First-principles data

Hg₂As₃P [#7] by PET-OMat-S (machine-learned potential) => polycrystalline shear wave velocity 1.662 km s⁻¹, Debye temperature derived from elastic moduli 182.4 K
NbGa [#63], -1.5% biaxial strain in the (010) plane by DFT-LDA => average Fermi velocity 4.697 10⁵ m/s, total energy per atom referenced to zero strain 8.626 meV atom⁻¹, mean in-plane normal stress in the tension-positive convention -5.503 GPa